According to r2SCAN+rVV10, the reaction O-H* + RuO4 → O-RuO3(OH)* at a full inhibitor layer of methanesulfonic acid (bound by MeSO3H + OH* → CH3SO3* + H2O; 3.4 per nm²) on a-SiO2 with an OH site density of 4.1 sites/nm² (slab cell with a surface area of 1.45 nm²) (remark: not checked against measurements; one patch of a glass that a learned potential made; the slab has a lower form) has a ΔE‡ relative to the separated reactants of 1.43 eV, an activation energy from the adsorbed state of 1.99 eV, a shift of the transition-state energy by the inhibitor, inhibited less uninhibited surface, each at its best site of 0.80 eV and an E(adsorbed products) − E(separated reactants) of 1.32 eV. According to r2SCAN+rVV10, the reaction MoCl5 → MoCl4* + Cl* at a full inhibitor layer of 1,3-dimethylimidazol-2-ylidene (bound by IMe → C5H7N2* + ½ H2; 3.4 per nm²) on pristine W(110) (slab cell with a surface area of 1.48 nm²) (remark: not checked against measurements; an unconfirmed saddle; the inhibitors move aside, over an unknown barrier) has a ΔE‡ relative to the separated reactants of -3.21 eV, an activation energy from the adsorbed state of 0.22 eV and a shift of the transition-state energy by the inhibitor, inhibited less uninhibited surface, each at its best site of 3.55 eV. At the optB88-vdW//r2SCAN+rVV10 level, the reaction SiH3(NiPr2) → SiH2(NiPr2)* + H* (SiH3(NiPr2) = (diisopropylamino)silane) at a full inhibitor layer of aniline (bound by aniline → C6H6N* + ½ H2; 1.9 per nm²) on pristine Ru(0001) (slab cell with a surface area of 1.57 nm²) (remark: not checked against measurements) shows a ΔE‡ relative to the separated reactants of -2.69 eV and an E(adsorbed products) − E(separated reactants) of -2.83 eV.